Simulation summary

A sheet of Po2Bi2S [R-3m] (2 layers) was studied in r²SCAN+D3(BJ), where its calculated minimum vertical band gap equals 0.760 eV.